We ran r²SCAN+rVV10 on one H2O molecule in standard-density a-SiO$_{2}$ network prepared by the bond-switch technique (closest guest–host pair H···O at 1.80 Å, in one cell's bottleneck, bounded by a ring of 7 Si plus 7 O and centred 2.33 Å from the nearest atom of the glass without the guest) (remark: the glass is a bond-switching model) and found that its jump distance is 2.9 Å, its largest net host-atom displacement for the hop across the barrier is 0.5 Å, its single-jump E$_{a}$ from the less stable side (coarser settings) is 0.06 eV and its energy barrier for that single jump from its lower-energy side at coarser settings is 0.37 eV.